Computed values

α-cristobalite SiO2(101) surface with 4.9 single silanols/nm², etch step (*O)2SiF2 + H2O(g) + H2O(g) → (*O)SiF2(OH) + *OH + H2O(g) (H2O breaking the Si-O back bond, with a second H2O as the proton's relay; once the site has reacted with 1 HF), simulation cell of 1.63 nm²
functional: HSE06-D3(BJ)//r²SCAN+rVV10
remark: not checked against measurements
co-adsorption energy of both molecules before reaction (negative if bound): -1.34 eV
reaction energy (from the separated reactants to the separated products): -0.16 eV
reaction energy (from the separated reactants to the separated products, at the best site found): -0.26 eV
reaction energy (from the separated reactants to the adsorbed products, before desorption): -0.74 eV
desorption energy of the gaseous product: 0.58 eV